Calculated properties

r2SCAN gives S at the O position in bixbyite In2O3 (in the q = +2 charge state) a Bader charge of In (one atom 4.2 Å from the defect's centre) of 1.91 e.